Calculations on CCHC adsorbed on Rh(211) precovered with 19.7 O per nm² (1.07 nm² cell) with rev-vdW-DF2 (remark: the surface itself rearranges; the layer rearranges into a higher form than its reference, and a lower one may exist; may include a further rebuilding of the surface) yield a net QTAIM charge on the adsorbate of -0.26 e, an adsorbate-induced work function change of -0.18 eV and a highest adsorbate normal-mode frequency (harmonic approximation) of 2984 cm⁻¹.

Calculations on an F atom (bonded to Al of the surface; one of 2 alike) of reacted SiF2 (split into Si (on O) and 2 × F (on Al)) on pristine (0001) facet of α-phase Al₂O₃ (coverage 0.73 per nm²) with PBEsol ΔSCF on r2SCAN+rVV10 geometries (remark: its lab check passed, but had no case like this; other products may be lower) yield a binding energy E_b of the fluorine 1s level with respect to the vacuum level of the surface without adsorbates (calibrated to one measured line) of 688.99 eV.

Calculations on an O atom (bonded to 3 Ga at 1.84 to 1.88 Å) (the lower in coupling of 2 such) in amorphous Ga-Zn oxide (Ga:Zn = 5:1) (defect-free, quenched sample 1) with r²SCAN (remark: such values missed their lab check; a learned potential made the glass) yield a nuclear quadrupole coupling constant C_Q of ¹⁷O of 5.44 MHz and a quadrupolar asymmetry parameter η_Q of 0.45.

With r2SCAN with half a core hole, we obtain for an O atom (of a hydroxyl; neighbours Ga at 1.89 Å (which has 4 O), Zn at 2.04 Å (5 O); H at 1.005 Å; 1.0 Å from the defect) at interstitial H (charge +1; as a hydroxyl; nearest metals Zn at 2.3 Å, Ga at 2.4 Å, Zn at 2.9 Å, Zn at 3.0 Å and In at 3.0 Å) in amorphous 2:1:1 indium-gallium-zinc oxide (1 eV broadening, energy scale calibrated to ZnO's measured peak) (remark: not checked against measurements; a learned potential made the glass; the structure isn't a minimum in HSE06) a maximum cross-section σ_max of the 1st of 2 O K-edge absorption peaks of 0.80 Mb and a σ_abs at O K-edge peak 2 of 2 of 1.28 Mb.

With HSE06-D3(BJ)//r2SCAN+rVV10, we obtain for the ligand transfer F* + Si(CH3)4 → CH3* + SiF(CH3)3, which hands CH3 to a top Si atom (originally bonded to 3 O and 1 F) on α-cristobalite SiO2(101) with 4.9 F per nm² (1.63 nm² cell) (remark: not checked against measurements) an E_ads of the reactant prior to reaction (more negative = stronger binding) of -0.40 eV, an E_rxn, isolated reactants to isolated products of -0.28 eV, a reaction energy with products still adsorbed, relative to the separated reactants of -0.68 eV and a reaction energy of the product desorption step of 0.40 eV.

With optB88-vdW//rev-vdW-DF2, we obtain for the reaction RhCp(CO)* → Rh(CO)* + (Cp)* on Si-terminated MnP-type RhSi(011) (axes b < a < c) (remark: this method puts whole depositions too far uphill) a ΔE_rxn (species adsorbed separately) of 0.19 eV.

With r2SCAN+rVV10, we obtain for a free-standing (111) slab of polar orthorhombic (Pca21) HfO₂ with 8 cation layers (polar axis c, bare) (remark: not checked against measurements) a total energy of the corresponding bulk phase relative to the bulk m-phase (P21/c) of 44.8 meV per cation and an E_vac(P+ face) − E_vac(P− face) of -3.68 eV.

Calculations on a Ga atom (neighbours O at 1.84, 1.89, 1.92 and 2.11 Å; H at 1.71 Å; nearest metal Ga at 2.90 Å; 1.71 Å from the defect) at an O vacancy holding one H (charge 0; as H on metal; the missing O was bonded to 4 Ga; nearest metals Ga at 1.6 Å, Ga at 2.0 Å, Ga at 2.2 Å, Ga at 2.2 Å and Ga at 3.3 Å) in amorphous Ga₂O₃ with HSE06 on r2SCAN geometries (remark: a learned potential made the glass; it may ionize in a larger cell; this form is never the stable one in HSE06) yield an integrated s spin density within the atom's PAW sphere of 0.025 electrons, a p spin population ρ_p inside the atom's PAW sphere of 0.028 electrons and a d-projected spin population within the atomic PAW sphere of 0.007 electrons.

With PBEsol ΔSCF on r2SCAN+rVV10 geometries, we obtain for a Cl atom (in Cl3Zr; bonded to Zr, and to Si of the surface; one of 2 alike) of reacted ZrCl4 (split into Cl3Zr (on Co and Si) and Cl (on Co and Si)) on (111)-oriented CoSi₂ with a bare surface ending in the atomic planes Si, Co, Si (coverage 0.91 per nm²) (remark: not checked against measurements; other products may be lower) a chemical shift of the chlorine 2p3/2 binding energy relative to chlorine bonded to zirconium in ZrCl₄ vapour, corrected by adding the work function of the adsorbate-free surface of -2.00 eV.

With rev-vdW-DF2, we obtain for the reaction Al(CH3CH(CH2)CH3)2(Me-amd)* → Al(CH3CH(CH2)CH3)2* + Me-amd* on Al-terminated θ-CuAl2(001) (Me-amd: N,N'-dimethylacetamidinate) (remark: this method puts whole depositions too far uphill) a ΔE_rxn (species adsorbed separately) of 0.16 eV.

Calculations on NH₃ attack on cluster-modeled low-k organosilicate (Si(CH₃)(OH)₂-OSiH₃) in water with Si-O bond rupture (3 further explicit waters, etchant at 1 mol/L, associative path) with ωB97M-V/SMD//B3LYP-D4 (remark: this method missed its lab check) yield a complexation free energy at 25 °C (reactant complex minus separated reactants) of 29.2 kJ mol⁻¹, a free energy of the Si–N bond-forming transition state TS1 relative to the isolated reactants at 25 °C of 57.0 kJ mol⁻¹, a free energy of the adduct intermediate relative to the isolated reactants at 25 °C of 56.6 kJ mol⁻¹, a ΔG‡(TS2) with respect to the separated reactants for Si–O bond scission at 25 °C of 112.1 kJ mol⁻¹ and a product-complex free energy at 25 °C, referenced to the free reactants of 85.2 kJ mol⁻¹.

Calculations on gaseous SiHI2⁺ (singlet, cation of: diiodosilyl radical) with ωB97X-D3(BJ) yield a Si–H distance of 1.468 Å, a centre-to-ligand Si–I distance of 2.303 Å, a hydrogen–silicon–iodine angle of 119 degrees and a θ_I-Si-I of 123 degrees.

Calculations on gaseous BaH2 (name: barium dihydride) with ωB97X-D3(BJ) yield a zero-point energy of 0.164 eV.

With RPBE on rescaled PBEsol geometries, we obtain for a free-standing 0.42 nm thick (100) film of CoAl (space group Pm-3m) (3 atomic layers, both faces Al-terminated) a Fermi-level DOS per atom of 0.667 states/(eV atom).

Calculations on zinc blende GaN with Gd on 8.33% of the cation sites (stress-free, one quasi-random Ga44Gd4N48 cell) with r2SCAN+rVV10 yield a Bader charge of Ga (average) of 1.64 e, a Bader charge of Gd (average) of 1.88 e and a Bader charge of N (average) of -1.66 e.

Calculations on oxygen vacancy (V_O) close to the interface between amorphous HfO₂ and amorphous InGa₃Zn₂O₈ (2.0 Å into the amorphous HfO2 from interface 1, total charge +2, reaction: H in the O vacancy + H on a nearby anion → the vacancy + H2) with r²SCAN (remark: one path at one site in one model; only H's modes are counted; not checked against measurements) yield a zero-point energy contribution to the forward reaction barrier for hydrogen (¹H) of -0.131 eV, a ZPE(TS) − ZPE(initial state), D isotope of -0.093 eV, a ΔZPE‡_rev (H) of -0.103 eV, a zero-point energy correction to the reverse barrier for deuterium of -0.073 eV, a ZPE correction to ΔE_rxn with ordinary hydrogen (protium) of -0.028 eV and a zero-point energy contribution to ΔE of reaction, with deuterium of -0.020 eV.